{"formula": "YScTe3", "sg": "P21/m", "xc": "r²SCAN+rVV10", "Sc–Te nearest-neighbor distance [Å]": 2.89, "Y–Te nearest-neighbor distance [Å]": 2.96}
{"formula": "TiSbS2", "sg": "C2/c", "xc": "r2SCAN meta-GGA", "Ti–S nearest-neighbor distance [Å]": 2.42, "Sb–S nearest-neighbor distance [Å]": 2.77}
{"formula": "Ti3NbFe2", "sg": "P4/mmm", "xc": "r2SCAN meta-GGA", "Ti–Fe nearest-neighbor distance [Å]": 2.54, "Ti–Nb nearest-neighbor distance [Å]": 2.90}
{"formula": "BiSAt", "sg": "P21/m", "xc": "r²SCAN+rVV10", "Bi–S nearest-neighbor distance [Å]": 2.67, "Bi–At nearest-neighbor distance [Å]": 3.30}
{"formula": "BaYbI4", "sg": "P2/m", "xc": "r²SCAN+rVV10", "Yb–I nearest-neighbor distance [Å]": 3.10, "Ba–I nearest-neighbor distance [Å]": 3.40}
{"formula": "BaPdZn2Ga", "sg": "Imm2", "xc": "r2SCAN meta-GGA", "Pd–Ga nearest-neighbor distance [Å]": 2.55, "Zn–Ga nearest-neighbor distance [Å]": 2.55, "closest Zn–Zn contact distance [Å]": 2.58, "Ba–Pd nearest-neighbor distance [Å]": 3.46}
{"formula": "Zr6FeSb2", "sg": "P-62m", "xc": "r2SCAN meta-GGA", "Zr–Fe nearest-neighbor distance [Å]": 2.62, "Zr–Sb nearest-neighbor distance [Å]": 3.00}
{"formula": "C12H22N10O8", "sg": "P-1", "xc": "r²SCAN+rVV10", "closest C–C contact distance [Å]": 1.37}